{"compound": "InGaZnO4 in the amorphous phase", "system": "O atom (neighbours Zn at 1.92 Å (which has 4 O), In at 2.08 Å (5 O), In at 2.08 Å (5 O); 3.91 Å from the defect) at an O vacancy (charge 0; the missing O was bonded to 2 In and 2 Zn; nearest metals In at 1.4 Å, Zn at 1.8 Å, In at 2.4 Å, Zn at 2.8 Å and In at 3.8 Å)", "method": "LAK on r2SCAN geometries", "remark": "such values missed their lab check; a learned potential made the glass", "¹⁷O C_Q [MHz]": -2.71, "quadrupole asymmetry parameter η": 0.41}